Calculated properties

compound & symmetry & observed & theory & result \\
\hline
CrNb$_5$ & #65 & - & r²SCAN & density 8.428 g/cc; mean distance to the closest neighbouring atom 2.686 Å; lattice parameter a 4.709 Å; b 13.34 Å; unit-cell parameter c 3.239 Å; mean separation ⟨d⟩ between niobium and its 8 closest neighbors 2.818 Å \\
AsNO & I212121 & - & HSE06 & density 3.833 g/cc; mean distance to the closest neighbouring atom 1.734 Å; lattice parameter a 4.826 Å; b 5.124 Å; unit-cell parameter c 7.353 Å; As-site bond length averaged over the 4 nearest neighbours 1.739 Å \\
Co$_2$LaMn$_2$P$_4$Y & #21 & - & r²SCAN & density 6.384 g/cc; mean distance to the closest neighbouring atom 2.372 Å; lattice parameter a 5.384 Å; b 10.39 Å; unit-cell parameter c 5.388 Å; Co-site bond length averaged over the 4 nearest neighbours 2.197 Å \\
Cs$_2$KRbSSe & #24 & - & HSE06 & density 3.176 g/cc; mean distance to the closest neighbouring atom 3.456 Å; lattice parameter a 8.067 Å; b 8.070 Å; unit-cell parameter c 16.11 Å; mean separation ⟨d⟩ between sulfur and its 8 closest neighbors 3.458 Å \\
OsP$_4$ & #20 & OsP4 (r (CdP4 type), P21/c): density 6.78 g/cm³ (298 K, X-ray density) & HSE06 & density 6.772 g/cc; mean distance to the closest neighbouring atom 2.203 Å; lattice parameter a 5.106 Å; b 10.61 Å; unit-cell parameter c 5.686 Å; Os-site bond length averaged over the 6 nearest neighbours 2.355 Å \\
ordered Mg$_3$Al$_{0.5}$In$_{0.5}$ & #123 & - & r²SCAN & density 2.795 g/cc; mean distance to the closest neighbouring atom 3.080 Å; lattice parameter a 4.402 Å; unit-cell parameter c 8.819 Å; In-site bond length averaged over the 12 nearest neighbours 3.146 Å \\
Hg$_7$S$_2$Se$_3$Te$_2$ & #160 & - & r²SCAN & density 7.711 g/cc; mean distance to the closest neighbouring atom 2.651 Å; lattice parameter a 4.398 Å; unit-cell parameter c 75.60 Å; Hg-site bond length averaged over the 4 nearest neighbours 2.699 Å \\
LaGeN2F & Cmcm & - & r²SCAN & density 5.390 g/cc; mean distance to the closest neighbouring atom 2.031 Å; lattice parameter a 3.718 Å; b 11.00 Å; unit-cell parameter c 7.791 Å; mean separation ⟨d⟩ between germanium and its 2 closest neighbors 1.681 Å \\